DFT results

According to DFT-PBEsol, the barium titanium hydride BaTiH<sub>4</sub> (R-3m) has an enthalpy of formation of -0.29 eV atom⁻¹.

According to r2SCAN0, KAlSiO<sub>4</sub> (I-4) (under biaxial strain of -1.5% in the (001) plane) has a calculated band gap of 7.53 eV.

At the PET-OMAD-S (machine-learned potential) level, ZrNiGe (Pnma) shows a V/N of 15.2 Å³/atom.

At the DFT-r2SCAN level, Ag<sub>2</sub>ZnSnS<sub>3</sub>Te (Cm) (Cm site ordering, fraction of unlike pairs = 67%) shows a V/N of 24.9 Å³/atom.

According to DFT-PBEsol, the zirconium tungsten vanadium carbide ZrW<sub>2</sub>VC<sub>4</sub> (C2/m) has a DOS within ~0.2 eV of E<sub>F</sub> of 0.394 states/eV per atom.

At the GLLB-SC level, C<sub>4</sub>H<sub>5</sub>N<sub>3</sub>Te (P-1) (remark: doubtful) shows an electron band mass of 2.16 m_0.

At the r2SCAN+rVV10 level, SnAt2 (P63mc) shows a V/N of 43.0 Å³/atom.

According to AM05, Cs<sub>2</sub>Ca<sub>2</sub>PAs (P4mm) has a directionally averaged hole effective mass (harmonic mean) of 1.046 m_0.